When F-43m InAs containing 2.8×10²⁰ cm⁻³ of P_As defects (1.56% of As sites) (neutral dopants in a periodic supercell, lattice constants fixed at the undoped r2SCAN+rVV10 values, without SOC) is calculated with r²SCAN (remark: not checked against measurements), the change in VBM energy due to doping, with the host atom cores as reference is -0.005 eV, the spectral weight PKm(k) of the valence band edge state is 100 %, the phosphorus character of the valence band edge is 0.9 %, the shift of the conduction band minimum on doping, referenced to the host atomic cores is -0.001 eV, the retained spectral weight at the conduction band minimum (CBM) is 100 % and the phosphorus character of the conduction band edge is 0.7 %.
We ran r²SCAN on Mg-doped 4H-SiC (P6₃mc, 1.56% of C sites substituted, 7.6×10²⁰ cm⁻³) (neutral dopants in a periodic supercell, hexagonal site with 4 Si neighbours, lattice fixed at the undoped host's r2SCAN values, site symmetry m, without spin-orbit coupling) (remark: not checked against measurements; another form is close in energy, and other methods may prefer it) and found that its change in VBM energy due to doping, with the host atom cores as reference is -0.087 eV, its spectral weight PKm(k) of the valence band edge state is 89 %, its magnesium character of the valence band edge is 0.2 %, its energy of the minority-spin valence band edge relative to the majority-spin edge is 0.017 eV, its shift of the conduction band minimum on doping, referenced to the host atomic cores is 0.094 eV and its retained spectral weight at the conduction band minimum (CBM) is 84 %.
When ZnO (P63mc) with Ge on 2.78% of the Zn sites (1.2×10²¹ cm⁻³) (periodic array of neutral dopants, at the undoped r2SCAN lattice, site symmetry 3m, no spin-orbit coupling) is calculated with r²SCAN (remark: not checked against measurements; another form is close in energy, and other methods may prefer it), the change in VBM energy due to doping, with the host atom cores as reference is -0.019 eV, the spectral weight PKm(k) of the valence band edge state is 86 %, the germanium character of the valence band edge is 0.0 %, the shift of the conduction band minimum on doping, referenced to the host atomic cores is -0.208 eV, the retained spectral weight at the conduction band minimum (CBM) is 95 % and the germanium character of the conduction band edge is 3.7 %.
When hexagonal AlN (P63mc) in which Se substitutes for 1.39% of the N (dopant concentration 6.7×10²⁰ cm⁻³) (periodic neutral dopants, r2SCAN lattice of the undoped material, dopant site symmetry m, SOC not included) is calculated with r²SCAN (remark: not checked against measurements), the change in VBM energy due to doping, with the host atom cores as reference is 0.026 eV, the spectral weight PKm(k) of the valence band edge state is 76 %, the selenium character of the valence band edge is 7.4 %, the energy of the minority-spin valence band edge relative to the majority-spin edge is 0.009 eV, the shift of the conduction band minimum on doping, referenced to the host atomic cores is 0.026 eV and the retained spectral weight at the conduction band minimum (CBM) is 83 %.
When MgZnO2 (Pmc21) with Sb on 12.5% of the Zn sites (2.6×10²¹ cm⁻³) (ordered alloy, periodic array of neutral dopants, at the undoped r2SCAN lattice, site symmetry m, no spin-orbit coupling) is calculated with r²SCAN (remark: not checked against measurements; the host is distorted throughout the cell; another form is close in energy, and other methods may prefer it), the change in VBM energy due to doping, with the host atom cores as reference is -0.111 eV, the spectral weight PKm(k) of the valence band edge state is 84 %, the antimony character of the valence band edge is 0.2 % and the energy of the minority-spin valence band edge relative to the majority-spin edge is 0.021 eV.
When hafnium-doped In2O3 (Ia-3) containing 4.8×10²⁰ cm⁻³ of substitutional Hf_In (1.56% of that sublattice) (periodically repeated neutral dopants, site with 6 O neighbors and point symmetry 2, r2SCAN lattice constants of the pristine host, no SOC) is calculated with LAK on r2SCAN geometries (remark: not checked against measurements; another form is close in energy, and other methods may prefer it), the change in VBM energy due to doping, with the host atom cores as reference is -0.022 eV, the spectral weight PKm(k) of the valence band edge state is 96 %, the hafnium character of the valence band edge is 0.0 %, the shift of the conduction band minimum on doping, referenced to the host atomic cores is 0.017 eV, the retained spectral weight at the conduction band minimum (CBM) is 99 % and the hafnium character of the conduction band edge is 0.4 %.
We ran HSE06 on r2SCAN geometries on In2O3 (Ia-3) with Pb on 6.25% of the In sites (1.9×10²¹ cm⁻³) (periodic array of neutral dopants, site beside 6 O, at the undoped r2SCAN lattice, site symmetry 2, no spin-orbit coupling) (remark: not checked against measurements; another form is close in energy, and other methods may prefer it; its carriers are neither clearly free nor bound) and found that its change in VBM energy due to doping, with the host atom cores as reference is -0.030 eV, its spectral weight PKm(k) of the valence band edge state is 99 % and its lead character of the valence band edge is 0.5 %.
We ran TASK on r2SCAN geometries on P-4m2 GaAlAs2 with 6.8×10²⁰ Si atoms/cm³ occupying 6.25% of the Al positions (non-SOC calculation, ordered alloy host at its undoped r2SCAN lattice constants, periodic neutral impurity array) (remark: not checked against measurements) and found that its change in VBM energy due to doping, with the host atom cores as reference is -0.041 eV, its spectral weight PKm(k) of the valence band edge state is 99 %, its silicon character of the valence band edge is 0.4 %, its shift of the conduction band minimum on doping, referenced to the host atomic cores is -0.076 eV, its retained spectral weight at the conduction band minimum (CBM) is 97 % and its silicon character of the conduction band edge is 1.4 %.
We ran LAK on r2SCAN+rVV10 geometries on substitutionally Nb-doped HfS2 (P-3m1, 11.1% of Hf sites, 1.7×10²¹ cm⁻³) (non-SOC calculation, bulk layered phase, ordered array of charge-neutral dopants, undoped lattice constants from r2SCAN+rVV10) (remark: not checked against measurements; its carriers are neither clearly free nor bound) and found that its change in VBM energy due to doping, with the host atom cores as reference is -0.014 eV, its spectral weight PKm(k) of the valence band edge state is 100 %, its niobium character of the valence band edge is 0.1 % and its energy of the minority-spin valence band edge relative to the majority-spin edge is -0.002 eV.
When F-43m SiGe containing 7.3×10²⁰ cm⁻³ of Se_Si defects (3.12% of Si sites) (ordered alloy, neutral dopants in a periodic supercell, undoped r2SCAN lattice parameters, -43m site symmetry, without SOC) is calculated with TASK on r2SCAN geometries (remark: not checked against measurements; its carriers are neither clearly free nor bound), the change in VBM energy due to doping, with the host atom cores as reference is -0.102 eV, the spectral weight PKm(k) of the valence band edge state is 96 % and the selenium character of the valence band edge is 2.1 %.
We ran TASK on r2SCAN geometries on rhombohedral InGaZnO4 (R3m) with Sc substituting for 11.1% of the Zn (1.4×10²¹ dopants per cm³) (periodically doped crystal, Ga and Zn segregated by layer, neutral dopants, cell held at the pristine r2SCAN size and shape, no spin-orbit interaction) (remark: not checked against measurements) and found that its change in VBM energy due to doping, with the host atom cores as reference is -0.180 eV, its spectral weight PKm(k) of the valence band edge state is 79 %, its scandium character of the valence band edge is 0.6 %, its shift of the conduction band minimum on doping, referenced to the host atomic cores is -0.026 eV, its retained spectral weight at the conduction band minimum (CBM) is 99 % and its scandium character of the conduction band edge is 0.6 %.
We ran TASK on r2SCAN geometries on fluorine-doped In2O3 (Ia-3) containing 4.8×10²⁰ cm⁻³ of substitutional F_O (1.04% of that sublattice) (periodic neutral impurities, r2SCAN lattice of the undoped host, spin-orbit coupling neglected) (remark: not checked against measurements) and found that its change in VBM energy due to doping, with the host atom cores as reference is -0.013 eV, its spectral weight PKm(k) of the valence band edge state is 98 %, its fluorine character of the valence band edge is 0.0 %, its shift of the conduction band minimum on doping, referenced to the host atomic cores is -0.056 eV, its retained spectral weight at the conduction band minimum (CBM) is 100 % and its fluorine character of the conduction band edge is 0.2 %.
When P-4m2 Si3Ge with 1.9×10²⁰ Sb atoms/cm³ occupying 1.56% of the Ge positions (non-SOC calculation, ordered alloy host at its undoped r2SCAN lattice constants, periodic neutral impurity array) is calculated with r²SCAN (remark: not checked against measurements), the change in VBM energy due to doping, with the host atom cores as reference is -0.010 eV, the spectral weight PKm(k) of the valence band edge state is 99 %, the antimony character of the valence band edge is 0.5 %, the shift of the conduction band minimum on doping, referenced to the host atomic cores is -0.038 eV, the retained spectral weight at the conduction band minimum (CBM) is 99 % and the antimony character of the conduction band edge is 2.0 %.
When P-4m2 InAlP2 with 3.4×10²⁰ Be atoms/cm³ occupying 3.12% of the In positions (non-SOC calculation, ordered alloy host at its undoped r2SCAN lattice constants, periodic neutral impurity array) is calculated with LAK on r2SCAN geometries (remark: not checked against measurements), the change in VBM energy due to doping, with the host atom cores as reference is 0.031 eV, the spectral weight PKm(k) of the valence band edge state is 98 %, the beryllium character of the valence band edge is 0.4 %, the shift of the conduction band minimum on doping, referenced to the host atomic cores is 0.032 eV, the retained spectral weight at the conduction band minimum (CBM) is 99 % and the beryllium character of the conduction band edge is 0.5 %.
We ran TASK on r2SCAN geometries on β-Ga2O3 (C2/m) with Pb on 8.33% of the Ga sites (3.2×10²¹ cm⁻³) (periodic array of neutral dopants, site beside 6 O, at the undoped r2SCAN lattice, site symmetry m, no spin-orbit coupling) (remark: not checked against measurements; its carriers are neither clearly free nor bound) and found that its change in VBM energy due to doping, with the host atom cores as reference is -0.032 eV, its spectral weight PKm(k) of the valence band edge state is 80 %, its lead character of the valence band edge is 0.5 % and its energy of the minority-spin valence band edge relative to the majority-spin edge is 0.082 eV.
When GaAlAs2 (P-4m2) with S on 1.56% of the As sites (3.4×10²⁰ cm⁻³) (ordered alloy, periodic array of neutral dopants, at the undoped r2SCAN lattice, no spin-orbit coupling) is calculated with LAK on r2SCAN geometries (remark: not checked against measurements), the change in VBM energy due to doping, with the host atom cores as reference is -0.030 eV, the spectral weight PKm(k) of the valence band edge state is 98 %, the sulfur character of the valence band edge is 0.4 %, the shift of the conduction band minimum on doping, referenced to the host atomic cores is -0.054 eV, the retained spectral weight at the conduction band minimum (CBM) is 95 % and the sulfur character of the conduction band edge is 2.1 %.